Relaxed structures from a DFT study of MoS2 (P63/mmc); 2H polytype, in shear on (0001) along [2-1-10]

They can include metastable forms, forms that only their symmetry keeps from distorting, and reference structures, such as a clean host or a free molecule. Many lattices were held, and may come from another functional.

The crystal (MoS2), relaxed in r2SCAN+rVV10 with its shear strain held at 1.4% and its other strains free:
{"group": "C2/c", "cell": {"a": 3.174, "b": 5.498, "c": 12.43, "beta": 90.8}, "sites": [["Mo", "4e", 0, 0.333, 0.75], ["S", "8f", 0.0066, 0.3336, 0.3751]]}

The crystal (MoS2), relaxed in r2SCAN+rVV10 with its shear strain held at 3.5% and its other strains free:
{"group": "C2/c", "cell": {"a": 3.173, "b": 5.499, "c": 12.464, "beta": 92.0}, "sites": [["Mo", "4e", 0, 0.3296, 0.75], ["S", "8f", 0.0164, 0.3371, 0.3748]]}

The crystal (MoS2), relaxed in r2SCAN+rVV10 with its shear strain held at 5.25% and its other strains free:
{"group": "C2/c", "cell": {"a": 3.173, "b": 5.499, "c": 12.509, "beta": 92.99}, "sites": [["Mo", "4e", 0, 0.3256, 0.25], ["S", "8f", 0.0247, 0.3411, 0.8745]]}

The crystal (MoS2), relaxed in r2SCAN+rVV10 with its shear strain held at 10.5% and its other strains free:
{"group": "C2/c", "cell": {"a": 3.172, "b": 5.502, "c": 12.68, "beta": 95.91}, "sites": [["Mo", "4e", 0, 0.307, 0.75], ["S", "8f", 0.05, 0.3598, 0.3733]]}

The crystal (MoS2), relaxed in r2SCAN+rVV10 with its shear strain held at 6.12% and its other strains free:
{"group": "C2/c", "cell": {"a": 3.173, "b": 5.5, "c": 12.537, "beta": 93.48}, "sites": [["Mo", "4e", 0, 0.323, 0.25], ["S", "8f", 0.0289, 0.3437, 0.8743]]}

The crystal (MoS2), relaxed in r2SCAN+rVV10 with its shear strain held at 8.75% and its other strains free:
{"group": "C2/c", "cell": {"a": 3.172, "b": 5.501, "c": 12.625, "beta": 94.94}, "sites": [["Mo", "4e", 0, 0.3138, 0.75], ["S", "8f", 0.0415, 0.353, 0.3736]]}

The crystal (MoS2), relaxed in r2SCAN+rVV10 with its shear strain held at 7.88% and its other strains free:
{"group": "C2/c", "cell": {"a": 3.173, "b": 5.501, "c": 12.593, "beta": 94.46}, "sites": [["Mo", "4e", 0, 0.3172, 0.75], ["S", "8f", 0.0373, 0.3496, 0.3738]]}

The crystal (MoS2), relaxed in r2SCAN+rVV10 with its shear strain held at 7% and its other strains free:
{"group": "C2/c", "cell": {"a": 3.173, "b": 5.501, "c": 12.573, "beta": 93.97}, "sites": [["Mo", "4e", 0, 0.3206, 0.25], ["S", "8f", 0.0331, 0.3462, 0.874]]}

The crystal (MoS2), relaxed in rev-vdW-DF2 with its shear strain held at 1.4% and its other strains free:
{"group": "C2/c", "cell": {"a": 3.169, "b": 5.489, "c": 12.366, "beta": 90.8}, "sites": [["Mo", "4e", 0, 0.333, 0.75], ["S", "8f", 0.0066, 0.3336, 0.3769]]}

The crystal (MoS2), relaxed in rev-vdW-DF2 with its shear strain held at 3.5% and its other strains free:
{"group": "C2/c", "cell": {"a": 3.168, "b": 5.49, "c": 12.401, "beta": 92.0}, "sites": [["Mo", "4e", 0, 0.3299, 0.25], ["S", "8f", 0.0166, 0.3368, 0.8766]]}

The crystal (MoS2), relaxed in rev-vdW-DF2 with its shear strain held at 5.25% and its other strains free:
{"group": "C2/c", "cell": {"a": 3.168, "b": 5.491, "c": 12.448, "beta": 92.99}, "sites": [["Mo", "4e", 0, 0.3258, 0.75], ["S", "8f", 0.025, 0.3409, 0.3762]]}

The crystal (MoS2), relaxed in rev-vdW-DF2 with its shear strain held at 10.5% and its other strains free:
{"group": "C2/c", "cell": {"a": 3.167, "b": 5.494, "c": 12.625, "beta": 95.9}, "sites": [["Mo", "4e", 0, 0.3073, 0.75], ["S", "8f", 0.0505, 0.3596, 0.3749]]}

The crystal (MoS2), relaxed in rev-vdW-DF2 with its shear strain held at 6.12% and its other strains free:
{"group": "C2/c", "cell": {"a": 3.168, "b": 5.491, "c": 12.477, "beta": 93.48}, "sites": [["Mo", "4e", 0, 0.3233, 0.75], ["S", "8f", 0.0291, 0.3435, 0.376]]}

The crystal (MoS2), relaxed in rev-vdW-DF2 with its shear strain held at 8.75% and its other strains free:
{"group": "C2/c", "cell": {"a": 3.167, "b": 5.493, "c": 12.569, "beta": 94.94}, "sites": [["Mo", "4e", 0, 0.3142, 0.75], ["S", "8f", 0.0419, 0.3526, 0.3753]]}

The crystal (MoS2), relaxed in rev-vdW-DF2 with its shear strain held at 7.88% and its other strains free:
{"group": "C2/c", "cell": {"a": 3.168, "b": 5.493, "c": 12.541, "beta": 94.45}, "sites": [["Mo", "4e", 0, 0.3174, 0.25], ["S", "8f", 0.0377, 0.3494, 0.8754]]}

The crystal (MoS2), relaxed in rev-vdW-DF2 with its shear strain held at 7% and its other strains free:
{"group": "C2/c", "cell": {"a": 3.168, "b": 5.492, "c": 12.513, "beta": 93.97}, "sites": [["Mo", "4e", 0, 0.3208, 0.25], ["S", "8f", 0.0334, 0.346, 0.8757]]}
